Crystal	Space group	Method	Excess enthalpy over a mechanical mixture of Fm-3m CsCl and Fm-3m RbCl [meV/atom]
CsRbCl2	P4/mmm	r²SCAN	14.34